Computed values

With r2SCAN, we obtain for Sc₅Ir₆Zn (Immm, #71) an avg. Bader charge (Sc) of 1.62 e, an avg. Bader charge (Ir) of -1.43 e and an avg. Bader charge (Zn) of 0.48 e.

Calculations on Ti₅Pd₄Zn (Pmmm, #47) with r2SCAN yield an avg. Bader charge (Ti) of 1.20 e, an avg. Bader charge (Pd) of -1.30 e and an avg. Bader charge (Zn) of -0.83 e.

With r2SCAN+rVV10, we obtain for Y8Sb3PTe4 (R-3m) an avg. Bader charge (Y) of 1.71 e, an avg. Bader charge (Sb) of -1.88 e, an avg. Bader charge (P) of -2.14 e and an avg. Bader charge (Te) of -1.47 e.

Calculations on Sr₅Sb₃Br (P6₃/mcm, #193) with r2SCAN+rVV10 yield an avg. Bader charge (Sr) of 1.39 e, an avg. Bader charge (Sb) of -2.02 e and an avg. Bader charge (Br) of -0.90 e.

Calculations on KGeVTe₃ (P2₁/m, #11) with r2SCAN+rVV10 yield an avg. Bader charge (K) of 0.80 e, an avg. Bader charge (Ge) of 0.27 e, an avg. Bader charge (V) of 1.18 e and an avg. Bader charge (Te) of -0.75 e.

Calculations on Rb3MgI5 (I4/mcm) with r2SCAN+rVV10 yield an avg. Bader charge (Rb) of 0.84 e, an avg. Bader charge (Mg) of 1.65 e and an avg. Bader charge (I) of -0.83 e.

Calculations on YPdAgIn (F4̄3m, #216) with r2SCAN yield an avg. Bader charge (Y) of 1.71 e, an avg. Bader charge (Pd) of -1.08 e, an avg. Bader charge (Ag) of -0.68 e and an avg. Bader charge (In) of 0.06 e.

With r2SCAN, we obtain for Ba₂AlTeO₆ (R3̄m, #166) an avg. Bader charge (Ba) of 1.62 e, an avg. Bader charge (Al) of 2.56 e, an avg. Bader charge (Te) of 2.88 e and an avg. Bader charge (O) of -1.45 e.